vacuum-separated Hf0.5Zr0.5O2 (101) slab containing 5 cation planes and constructed from the tetragonal structure (space group P42/nmc), Miller indices referred to a 3.6 × 3.6 × 5.2 Å cell, alternating Hf and Zr planes, 4 H2O adsorbed per 45 Å² cell on each surface
functional: r2SCAN+rVV10
remark: not checked against measurements; it may have no barrier to the lower form; sensitive to the arrangement of H; only metastable
mean bond length of O bound to 3 cations (at the face with the lower vacuum level): 2.08 Å
mean Bader charge of O bound to 3 cations (at the face with the lower vacuum level): -1.29 e
mean bond length of O bound to 4 cations (at the face with the lower vacuum level): 2.24 Å
mean Bader charge of O bound to 4 cations (at the face with the lower vacuum level): -1.33 e
mean bond length of OH bound to 1 cation (at the face with the lower vacuum level): 2.11 Å
mean Bader charge of OH bound to 1 cation (at the face with the lower vacuum level): -0.70 e

a free-standing (001) film of 2 cation layers cut from polar orthorhombic (Pca21) ZrO2, polar axis c, with 2 H2O taken up on each face and 1 × (H⁺ taken off on the positive face and H⁺ added on the negative face) per 27 Å² cell
functional: r2SCAN+rVV10
remark: not checked against measurements
mean bond length of O bound to 3 cations (at the polarization's negative face): 2.11 Å
mean Bader charge of O bound to 3 cations (at the polarization's negative face): -1.32 e
mean bond length of OH bound to 1 cation (at the polarization's negative face): 2.16 Å
mean Bader charge of OH bound to 1 cation (at the polarization's negative face): -0.70 e
mean bond length of OH bound to 2 cations (at the polarization's negative face): 2.20 Å
mean Bader charge of OH bound to 2 cations (at the polarization's negative face): -0.69 e

slab model of the monoclinic HfO2 (111) surface (P21/c, free-standing, 5 cation layers), each surface carrying 3 added H2O per 49 Å²
functional: r2SCAN+rVV10
remark: not checked against measurements
mean bond length of O bound to 3 cations (at the surface): 2.11 Å
mean Bader charge of O bound to 3 cations (at the surface): -1.31 e
mean bond length of O bound to 4 cations (at the surface): 2.17 Å
mean Bader charge of O bound to 4 cations (at the surface): -1.35 e
mean bond length of OH bound to 1 cation (at the surface): 2.09 Å
mean Bader charge of OH bound to 1 cation (at the surface): -0.68 e